DFT results

Task: estimate the r²SCAN result for an In atom (neighbours O at 2.07, 2.10, 2.15, 2.16, 2.23 and 2.53 Å; nearest metal Ga at 2.96 Å; 4.64 Å from the defect) at an O vacancy (charge +1; the missing O was bonded to 2 In and 1 Ga; nearest metals In at 1.9 Å, In at 2.2 Å, Ga at 2.9 Å, Ga at 3.2 Å and Zn at 3.2 Å) in low-density amorphous InGaZnO<sub>4</sub> (5.53 g/cm³) (remark: not checked against measurements; a learned potential made the glass; this method's Ga and In couplings were 30 to 70% too small in two measured radicals; the isotropic part lacks core polarization; this form is never the stable one in HSE06).
Answer: isotropic hyperfine constant A<sub>iso</sub> of ¹¹⁵In 75.2 MHz, ¹¹⁵In hyperfine coupling tensor principal component (smallest in magnitude) 72.4 MHz, intermediate-magnitude principal value of the ¹¹⁵In hyperfine tensor 73.2 MHz and ¹¹⁵In A-tensor principal value (largest by absolute value) 79.9 MHz

Task: estimate the LAK on r2SCAN geometries result for an In atom (neighbours O at 2.04, 2.13, 2.15, 2.19 and 2.23 Å; H at 2.19 Å; nearest metal In at 3.06 Å; 2.19 Å from the defect) at interstitial H (charge 0; as H on metal; nearest metals Zn at 1.7 Å, In at 2.2 Å, Zn at 2.4 Å, Zn at 2.6 Å and Zn at 3.2 Å) in amorphous In-Ga-Zn-O (In:Ga:Zn = 1:1:2) (remark: a learned potential made the glass; the structure isn't a minimum in HSE06; the isotropic part lacks core polarization; this form is never the stable one in HSE06).
Answer: isotropic hyperfine constant A<sub>iso</sub> of ¹¹⁵In -144 MHz, ¹¹⁵In hyperfine coupling tensor principal component (smallest in magnitude) -130 MHz, intermediate-magnitude principal value of the ¹¹⁵In hyperfine tensor -151 MHz and ¹¹⁵In A-tensor principal value (largest by absolute value) -153 MHz